AmI3 [P63/m]; DFT (PBEsol); elastic constant C44: 19.54 GPa; largest spin moment on one atom: 6.154 μB; Poisson's ratio (Hill average): 0.275; longitudinal speed of sound in a polycrystal: 2.208 km/s; transverse speed of sound in a polycrystal: 1.231 km/s; elastic Debye temperature: 123.5 K
Ni₇AuAl₄ [No. 6]; DFT (PBEsol); density of states within about 0.4 eV of the Fermi level: 0.549 states/eV per atom
Hf₂Nb₂CN [No. 156]; OFR2; volume: 15 Å³ per atom
UAu₂Ge₂ [No. 139]; HSE06 hybrid DFT (remark: not the ground state; doubtful: it includes the strain energy of another functional's geometry); formation energy: -0.4 eV per atom